| Crystal | Case | Method | Remark | Result |
|---|---|---|---|---|
| non-crystalline In–Ga–Zn oxide with [In]:[Ga]:[Zn] = 10:1:1 | O atom (bonded to 3 In and 1 Ga; to 4 In without the defect; 3.62 Å from the defect) at interstitial H (charge +1; as a hydroxyl; nearest metals In at 2.8 Å, Zn at 2.8 Å, In at 2.9 Å, Ga at 3.4 Å and In at 3.7 Å) | LAK on r²SCAN geometries | such values missed their lab check; a learned potential made the glass; includes a lasting rearrangement of the glass | quadrupole coupling C_Q of ¹⁷O -3.49 MHz |
| Ga$_{2}$O$_{3}$ in the amorphous state | O atom (bonded to 2 Ga at 1.79 to 1.83 Å), quenched structure 5, no defects | HSE06 on r²SCAN geometries | such values missed their lab check; a learned potential made the glass | quadrupole coupling C_Q of ¹⁷O 5.67 MHz |
| amorphous In-Ga-Zn oxide (In:Ga:Zn = 1:4:1) | O atom (bonded to 1 In, 1 Ga and 1 Zn; 3.89 Å from the defect) at interstitial H (charge -1; as a hydroxyl; nearest metals Ga at 2.4 Å, Ga at 2.5 Å, Ga at 2.6 Å, Ga at 3.0 Å and In at 3.1 Å) | LAK on r²SCAN geometries | such values missed their lab check; a learned potential made the glass; metals trap two of the electrons, and in HSE06 such forms are almost never as stable as charge +1 | quadrupole coupling C_Q of ¹⁷O 4.53 MHz |
| amorphous In-Ga-O with In:Ga = 1:5 | O atom (bonded to 3 Ga; 2.90 Å from the defect) at an O vacancy with one H 2.2 Å away (charge -1; as H on metal; the missing O was bonded to 3 Ga; the metals nearest to the vacant site are Ga at 1.5 Å, Ga at 1.6 Å, Ga at 2.2 Å, In at 3.2 Å and Ga at 3.4 Å) | HSE06 on r²SCAN geometries | such values missed their lab check; a learned potential made the glass; metals trap two of the electrons, and in HSE06 such forms are almost never as stable as charge +1 | quadrupole coupling C_Q of ¹⁷O 6.28 MHz |
| amorphous In-Zn-O with In:Zn = 1:5 | O atom (bonded to 1 In and 3 Zn; 2.97 Å from the defect) at an O vacancy holding two H (charge +2; as one H on metal and a hydroxyl; the missing O was bonded to 4 Zn; nearest metals Zn at 1.9 Å, Zn at 2.0 Å, Zn at 2.2 Å, Zn at 2.4 Å and Zn at 2.7 Å) | HSE06 on r²SCAN geometries | such values missed their lab check; a learned potential made the glass; the sign means little, as η is near 1 | quadrupole coupling C_Q of ¹⁷O -2.40 MHz |
| amorphous In-Zn-O with In:Zn = 5:1 | O atom (bonded to 4 In; 3.50 Å from the defect) at interstitial H (charge +1; as a hydroxyl; nearest metals In at 2.6 Å, In at 2.7 Å, In at 2.7 Å, In at 2.8 Å and In at 2.8 Å) | HSE06 on r²SCAN geometries | such values missed their lab check; a learned potential made the glass | quadrupole coupling C_Q of ¹⁷O -2.58 MHz |
| non-crystalline In–Ga–Zn oxide with [In]:[Ga]:[Zn] = 2:1:3 | O atom (bonded to 1 In and 3 Zn at 1.90 to 2.11 Å), quenched structure 6, no defects | HSE06 on r²SCAN geometries | such values missed their lab check; a learned potential made the glass | quadrupole coupling C_Q of ¹⁷O -3.14 MHz |
| amorphous In-Zn oxide (In:Zn = 1:1) | O atom (bonded to 1 In and 3 Zn; 3.49 Å from the defect) at an O vacancy (charge 0; the missing O was bonded to 2 In and 2 Zn; nearest metals In at 1.4 Å, Zn at 1.7 Å, In at 2.6 Å, Zn at 2.7 Å and Zn at 3.0 Å) | r2SCAN meta-GGA | such values missed their lab check; a learned potential made the glass; it may ionize in a larger cell | quadrupole coupling C_Q of ¹⁷O -3.32 MHz; field-gradient asymmetry η 0.76 |
| amorphous Ga-Zn-O with Ga:Zn = 5:1 | O atom (bonded to 2 Ga and 1 Zn; 3.21 Å from the defect) at an O vacancy (charge 0; the missing O was bonded to 3 Ga; nearest metals Ga at 1.3 Å, Ga at 1.4 Å, Ga at 3.0 Å, Ga at 3.2 Å and Ga at 3.5 Å) | HSE06 on r²SCAN geometries | such values missed their lab check; a learned potential made the glass; includes a lasting rearrangement of the glass; the sign means little, as η is near 1 | quadrupole coupling C_Q of ¹⁷O 5.68 MHz |
| amorphous In-Zn-O with In:Zn = 1:2 | O atom (bonded to 4 Zn; to 1 In and 4 Zn without the defect; 3.77 Å from the defect) at an O vacancy holding two H (charge 0; as two H on metals; the missing O was bonded to 1 In and 3 Zn; nearest metals Zn at 1.9 Å, Zn at 2.0 Å, In at 2.1 Å, Zn at 2.7 Å and Zn at 2.9 Å) | HSE06 on r²SCAN geometries | such values missed their lab check; a learned potential made the glass | quadrupole coupling C_Q of ¹⁷O 2.97 MHz |
| amorphous In-Zn oxide (In:Zn = 2:1) | O atom (bonded to 3 In and 1 Zn; 3.44 Å from the defect) at an O vacancy (charge 0; the missing O was bonded to 4 In; nearest metals In at 1.4 Å, In at 2.0 Å, In at 2.4 Å, In at 2.8 Å and Zn at 3.7 Å) | LAK on r²SCAN geometries | such values missed their lab check; a learned potential made the glass | quadrupole coupling C_Q of ¹⁷O -1.59 MHz |
| amorphous In-Ga-O with In:Ga = 1:1 | O atom (bonded to 3 In; 3.40 Å from the defect) at an O vacancy (charge +2; the missing O was bonded to 3 In and 1 Ga; nearest metals In at 2.3 Å, Ga at 2.4 Å, In at 2.6 Å, In at 2.8 Å and In at 3.8 Å) | LAK on r²SCAN geometries | such values missed their lab check; a learned potential made the glass | quadrupole coupling C_Q of ¹⁷O 3.57 MHz |
| amorphous Ga-Zn-O with Ga:Zn = 1:2 | O atom (neighbours Zn at 1.93 Å (which has 3 O), Zn at 1.95 Å (4 O), Zn at 1.98 Å (5 O), Zn at 2.01 Å (4 O); 2.67 Å from the defect) at an O vacancy holding one H (charge -1; as H on metal; the missing O was bonded to 1 Ga and 3 Zn; nearest metals Zn at 1.8 Å, Zn at 1.9 Å, Ga at 2.3 Å, Zn at 2.4 Å and Zn at 3.3 Å) | LAK on r²SCAN geometries | such values missed their lab check; a learned potential made the glass; metals trap two of the electrons, and in HSE06 such forms are almost never as stable as charge +1; includes a lasting rearrangement of the glass | quadrupole coupling C_Q of ¹⁷O -1.32 MHz; field-gradient asymmetry η 0.21 |
| amorphous Ga-Zn oxide (Ga:Zn = 2:1) | O atom (bonded to 3 Ga and 1 Zn; 2.44 Å from the defect) at an O vacancy holding one H (charge -1; as H on metal; the missing O was bonded to 3 Ga; nearest metals Ga at 1.7 Å, Ga at 1.8 Å, Ga at 2.2 Å, Zn at 2.9 Å and Ga at 3.1 Å) | r2SCAN meta-GGA | such values missed their lab check; a learned potential made the glass; metals trap two of the electrons | quadrupole coupling C_Q of ¹⁷O -2.70 MHz; field-gradient asymmetry η 0.47 |
| amorphous Ga-Zn-O with Ga:Zn = 1:1 | O atom (bonded to 3 Ga; 2.96 Å from the defect) at an O vacancy with one H 3.9 Å away (charge -1; as H on metal; the missing O was bonded to 3 Ga; the metals nearest to the vacant site are Ga at 1.3 Å, Ga at 1.5 Å, Zn at 1.8 Å, Zn at 3.2 Å and Zn at 3.3 Å) | r2SCAN meta-GGA | such values missed their lab check; a learned potential made the glass; metals trap two of the electrons | quadrupole coupling C_Q of ¹⁷O 5.12 MHz; field-gradient asymmetry η 0.13 |
| non-crystalline In–Ga–Zn oxide with [In]:[Ga]:[Zn] = 5:1:6 | O atom (bonded to 2 In and 2 Zn; 3.30 Å from the defect) at an O vacancy (charge 0; the missing O was bonded to 2 In and 2 Zn; nearest metals In at 1.6 Å, In at 1.9 Å, Zn at 2.3 Å, Zn at 2.7 Å and Zn at 2.9 Å) | r2SCAN meta-GGA | such values missed their lab check; a learned potential made the glass | quadrupole coupling C_Q of ¹⁷O 2.77 MHz; field-gradient asymmetry η 0.88 |
| amorphous In-Ga-O with In:Ga = 1:2 | O atom (bonded to 1 In and 2 Ga at 1.80 to 2.05 Å), quenched structure 8, no defects | r2SCAN meta-GGA | such values missed their lab check; a learned potential made the glass | quadrupole coupling C_Q of ¹⁷O 5.47 MHz; field-gradient asymmetry η 0.56 |
| non-crystalline In–Ga–Zn oxide with [In]:[Ga]:[Zn] = 1:3:6 | O atom (bonded to 1 In, 1 Ga and 1 Zn; 3.24 Å from the defect) at interstitial H (charge -1; as H on metal; nearest metals Zn at 1.6 Å, Zn at 1.8 Å, Zn at 2.6 Å, Ga at 2.9 Å and Ga at 3.4 Å) | r2SCAN meta-GGA | such values missed their lab check; a learned potential made the glass; usually not the lowest form at this charge; includes a lasting rearrangement of the glass | quadrupole coupling C_Q of ¹⁷O 4.11 MHz; field-gradient asymmetry η 0.58 |
| amorphous In-Ga oxide (In:Ga = 3:1) | O atom (bonded to 4 In; 3.38 Å from the defect) at an O vacancy with one H 2.3 Å away (charge -1; as H on metal; the missing O was bonded to 3 In; the metals nearest to the vacant site are In at 1.3 Å, In at 2.0 Å, In at 2.5 Å, In at 3.7 Å and In at 3.8 Å) | r2SCAN meta-GGA | such values missed their lab check; a learned potential made the glass; the structure isn't a minimum in HSE06; it may ionize in a larger cell; metals trap two of the electrons, and in HSE06 such forms are almost never as stable as charge +1 | quadrupole coupling C_Q of ¹⁷O 1.22 MHz; field-gradient asymmetry η 0.87 |
| In$_{2}$O$_{3}$ in the amorphous state | O atom (bonded to 4 In; 3.20 Å from the defect) at interstitial H (charge -1; as a hydroxyl; nearest metals In at 2.5 Å, In at 2.6 Å, In at 2.8 Å, In at 2.8 Å and In at 3.0 Å) | LAK on r²SCAN geometries | such values missed their lab check; a learned potential made the glass; it may ionize in a larger cell; metals trap two of the electrons, and in HSE06 such forms are almost never as stable as charge +1; includes a lasting rearrangement of the glass | quadrupole coupling C_Q of ¹⁷O -2.16 MHz |
| amorphous Ga-Zn-O with Ga:Zn = 1:5 | O atom (bonded to 4 Zn; 2.88 Å from the defect) at interstitial H (charge -1; as H on metal; nearest metals Zn at 1.6 Å, Zn at 1.7 Å, Ga at 3.3 Å, Zn at 3.4 Å and Zn at 3.5 Å) | LAK on r²SCAN geometries | such values missed their lab check; a learned potential made the glass; usually not the lowest form at this charge; includes a lasting rearrangement of the glass | quadrupole coupling C_Q of ¹⁷O 2.11 MHz |
| non-crystalline In–Ga–Zn oxide with [In]:[Ga]:[Zn] = 1:1:2 | O atom (bonded to 1 In and 3 Zn; 2.96 Å from the defect) at an O vacancy (charge +2; the missing O was bonded to 2 In and 1 Ga; nearest metals In at 2.3 Å, In at 2.3 Å, Ga at 3.2 Å, Ga at 3.3 Å and Ga at 3.3 Å) | r2SCAN meta-GGA | such values missed their lab check; a learned potential made the glass; includes a lasting rearrangement of the glass | quadrupole coupling C_Q of ¹⁷O -3.37 MHz; field-gradient asymmetry η 0.53 |
| amorphous In-Ga-Zn oxide (In:Ga:Zn = 1:3:2) | O atom (bonded to 2 Ga and 1 Zn; 3.31 Å from the defect) at an O vacancy with one H 2.1 Å away (charge -1; as H on metal; the missing O was bonded to 1 In, 1 Ga and 1 Zn; the metals nearest to the vacant site are Zn at 1.5 Å, Ga at 1.6 Å, In at 2.4 Å, Ga at 3.1 Å and Zn at 3.3 Å) | LAK on r²SCAN geometries | such values missed their lab check; a learned potential made the glass; the structure isn't a minimum in HSE06; metals trap two of the electrons, and in HSE06 such forms are almost never as stable as charge +1 | quadrupole coupling C_Q of ¹⁷O 4.88 MHz |
| low-density a-InGaZnO$_{4}$ model with ρ = 5.24 g·cm⁻³ | O atom (bonded to 2 Ga and 1 Zn; 3.33 Å from the defect) at an O vacancy with one H 2.3 Å away (charge +1; as H on metal; the missing O was bonded to 1 In, 1 Ga and 1 Zn; the metals nearest to the vacant site are In at 2.1 Å, Zn at 2.4 Å, Ga at 3.3 Å, In at 3.5 Å and Zn at 3.7 Å) | r2SCAN meta-GGA | such values missed their lab check; a learned potential made the glass; includes a lasting rearrangement of the glass | quadrupole coupling C_Q of ¹⁷O 5.19 MHz; field-gradient asymmetry η 0.88 |
| amorphous In-Ga-Zn oxide (In:Ga:Zn = 1:1:4) | O atom (neighbours Ga at 1.90 Å (which has 4 O), Ga at 1.91 Å (4 O), Zn at 1.95 Å (4 O), Zn at 2.27 Å (4 O); 1.59 Å from the defect) at an O vacancy (charge +2; the missing O was bonded to 1 In, 1 Ga and 2 Zn; nearest metals Zn at 2.1 Å, Zn at 2.3 Å, Ga at 2.3 Å, In at 2.6 Å and Ga at 2.9 Å) | HSE06 on r²SCAN geometries | such values missed their lab check; a learned potential made the glass | quadrupole coupling C_Q of ¹⁷O -2.66 MHz; field-gradient asymmetry η 0.78 |
| non-crystalline In–Ga–Zn oxide with [In]:[Ga]:[Zn] = 5:1:3 | O atom (bonded to 3 In and 1 Zn; 2.96 Å from the defect) (the lower in coupling of 2 such) at an O vacancy with one H 3.8 Å away (charge -1; as H on metal; the missing O was bonded to 1 Ga and 2 Zn; the metals nearest to the vacant site are In at 1.6 Å, In at 1.8 Å, Zn at 1.9 Å, Zn at 3.5 Å and In at 3.6 Å) | r2SCAN meta-GGA | such values missed their lab check; a learned potential made the glass; it may ionize in a larger cell; metals trap two of the electrons, and in HSE06 such forms are almost never as stable as charge +1 | quadrupole coupling C_Q of ¹⁷O 0.84 MHz; field-gradient asymmetry η 0.37 |
| amorphous In-Ga-O with In:Ga = 2:1 | O atom (bonded to 3 In and 1 Ga; 3.95 Å from the defect) at an O vacancy holding two H (charge 0; as two H on metals; the missing O was bonded to 4 In; nearest metals In at 2.2 Å, In at 2.2 Å, In at 2.3 Å, In at 2.4 Å and Ga at 3.7 Å) | HSE06 on r²SCAN geometries | such values missed their lab check; a learned potential made the glass | quadrupole coupling C_Q of ¹⁷O -2.23 MHz |
| non-crystalline In–Ga–Zn oxide with [In]:[Ga]:[Zn] = 3:2:1 | O atom (bonded to 2 Ga and 2 Zn at 1.88 to 2.11 Å), quenched structure 4, no defects | HSE06 on r²SCAN geometries | such values missed their lab check; a learned potential made the glass | quadrupole coupling C_Q of ¹⁷O -2.79 MHz |
| non-crystalline In–Ga–Zn oxide with [In]:[Ga]:[Zn] = 2:1:1 | O atom (bonded to 3 In; 3.47 Å from the defect) at an O vacancy with one H 2.6 Å away (charge -1; as H on metal; the missing O was bonded to 2 In and 2 Zn; the metals nearest to the vacant site are Zn at 1.6 Å, In at 1.9 Å, In at 2.1 Å, Zn at 2.5 Å and Zn at 3.5 Å) | r2SCAN meta-GGA | such values missed their lab check; a learned potential made the glass; metals trap two of the electrons, and in HSE06 such forms are almost never as stable as charge +1 | quadrupole coupling C_Q of ¹⁷O 4.34 MHz; field-gradient asymmetry η 0.30 |
| non-crystalline In–Ga–Zn oxide with [In]:[Ga]:[Zn] = 2:3:1 | O atom (bonded to 2 In, 1 Ga and 1 Zn; 3.79 Å from the defect) at interstitial H (charge -1; as H on metal; nearest metals Ga at 1.9 Å, In at 1.9 Å, Ga at 3.0 Å, Ga at 3.2 Å and Ga at 3.3 Å) | LAK on r²SCAN geometries | such values missed their lab check; a learned potential made the glass; usually not the lowest form at this charge | quadrupole coupling C_Q of ¹⁷O 1.40 MHz |
| non-crystalline In–Ga–Zn oxide with [In]:[Ga]:[Zn] = 2:1:2 | O atom (bonded to 2 In and 2 Zn at 1.94 to 2.17 Å), quenched structure 5, no defects | HSE06 on r²SCAN geometries | such values missed their lab check; a learned potential made the glass | quadrupole coupling C_Q of ¹⁷O -1.86 MHz |
| amorphous In-Ga-Zn oxide (In:Ga:Zn = 3:1:1) | O atom (bonded to 3 In and 1 Zn; 3.93 Å from the defect) at interstitial H (charge -1; as a hydroxyl; nearest metals Ga at 2.5 Å, In at 2.6 Å, In at 2.7 Å, Zn at 2.8 Å and In at 2.8 Å) | HSE06 on r²SCAN geometries | such values missed their lab check; a learned potential made the glass; it may ionize in a larger cell; metals trap two of the electrons, and in HSE06 such forms are almost never as stable as charge +1 | quadrupole coupling C_Q of ¹⁷O -1.43 MHz |